Formula, Space group, System, Theory, Result
InGa2N3, Cmc2_1, -, DD-r2SCANH with spin-orbit coupling, DD-r²SCANH Eg(min. direct) − Eg(fundamental) 0.00 eV
ordered Cd0.2Zn0.8S, P3m1, -, DFT (r2SCAN), calculated density 4.29 g/cm^3; energy above the lowest-energy combination of other phases 23 meV/atom; cohesive energy per atom 3.10 eV/atom
aluminium tantalate (AlTaO4), C2/m, -, DFT (r2SCAN), E_f -3.21 eV/atom
Mo2Si, I4/mcm, C in an interstitial position (C_{i}), DFT (r2SCAN), binding energy Eb of one inserted C atom -2.05 eV; ΔV on adding one C atom 8.2 Å^3; net cell magnetic moment change ΔM for one added C atom 0.00 Bohr magnetons
Au2Sn3, Pnma, -, r2SCAN+rVV10, cell volume per atom 24.0 Å3/atom
AgCu2PS4, Pmn21, -, hybrid DFT (HSE06), calculated band gap 2.48 eV
Ag2CuFeO4, C2/m, (001) surface, r2SCAN+U, surface formation energy 0.99 J m⁻²
In2S3, R-3c, "(0001) surface, atoms: as cut, against: CdTe", "band alignment (HSE06, as a correction to r2SCAN+rVV10)", HSE06 CBO vs. CdTe 0.56 eV; HSE06 hole injection barrier from CdTe -0.66 eV; lower of the HSE06 electron and hole injection barriers from CdTe -0.66 eV
CaGaAlSe4, Ama2, -, r2SCAN+rVV10, hydrogenic donor binding energy 61.6 meV; donor Bohr radius 10.8 Å; static relative permittivity εr screening a point charge 11.0
ThCoSi3, I4mm, "(100) surface, no spin", DFT (r2SCAN), surface formation energy 1.41 J m⁻²
NdPt2Zn9, I41/amd, (101) surface, DFT (r2SCAN), surface formation energy 1.29 J m⁻²
HfIr7N16, P1, -, DFT (r2SCAN), cell volume per atom 9.4 Å3/atom
Ba2SnS4, P2_1/c, -, DD-r2SCANH with spin-orbit coupling, calculated band gap 3.64 eV
NaZnAs, P4/nmm, -, r2SCAN+rVV10, E_f -0.53 eV/atom
(211)-oriented YHg surface, Pm-3m, -, r2SCAN+rVV10, work function 3.50 eV
Hf2CuGa3, R-3m, -, DFT (r2SCAN), calculated band gap 0.00 eV